Simulation summary

pristine (0001) facet of α-phase Al2O3, surface Al atom (bonded to 3 O, and to C of the adsorbate; 0.5 Å above the adsorbate-free surface's top heavy atom) beside reacted ZnEt2 (split into C2H5Zn (on O) and C2H5 (on Al)), areal coverage of 0.73 per square nanometer by HSE06 ΔSCF on r2SCAN+rVV10 geometries (remark: its lab check passed, but had no case like this; other products may be lower) -> Al 2p3/2 binding energy shift relative to the substrate peak -1.38 eV
pristine RuAl (110) facet, surface Al atom (bonded to 6 Ru and 4 Al, and to N of the adsorbate; level with the adsorbate-free surface's top heavy atom) beside intact adsorbed pyrrole, areal coverage of 1.00 per square nanometer by r2SCAN ΔSCF on r2SCAN+rVV10 geometries (remark: its lab check passed, but had no case like this) -> Al 2p3/2 binding energy shift relative to the substrate peak 0.65 eV, Al 2p3/2 XPS shift due to initial-state effects, measured from the substrate's own peak 0.71 eV, final-state contribution to the Al 2p3/2 core-level shift relative to the substrate peak -0.06 eV